DFT results

| Formula | System | Functional | Remark | Result |
|---|---|---|---|---|
| gallium nitride (GaN) | point defect Zn_Ga, charge 0, spin 1/2, about Cs symmetry, nucleus: Ga with 4 N at 1.92 to 1.96 Å, 3.28 Å from the atom with the most spin | r2SCAN on HSE06 geometries | - | quadrupole coupling eQVzz/h of ⁶⁹Ga -7.65 MHz; net spin on the atom (in its Voronoi cell) 0.000 electrons |
| beta-gallium oxide | Si_Ga-Vac_Ga, charge -1, spin 1/2, on the Ga site with 4 O at a mean 1.84 Å and the Ga site with 4 O at a mean 1.84 Å, about Cs symmetry, nucleus: Ga with 4 O at 1.83 to 1.87 Å, 4.14 Å from the atom with the most spin, mean of 2 alike | PBEsol on HSE06 geometries | this charge is never the stable one; the sign means little, as η is near 1 | quadrupole coupling eQVzz/h of ⁶⁹Ga 15.5 MHz |